Simulation summary

La₂PbO₄ in Fd3̄m, no. 227, lattice fixed to that of BaLa₂O₄ by DFT (r2SCAN) -> calculated band gap 3.17 eV
Zn₃Mg₂S₅ in Imm2, no. 44 by GW (G0W0 from r²SCAN) -> calculated band gap 4.02 eV